{"compound": "H interstitial in 3:2:1 (In:Ga:Zn) amorphous In-Ga-Zn oxide", "system": "independent structural model 6 with 174 atoms", "method": "DD-PBE0", "remark": "a learned potential made the glass; the activation energy is too high, to judge by measurements", "effective long-range hopping barrier with the deepest site as energy zero, charge +1 [eV]": 1.42}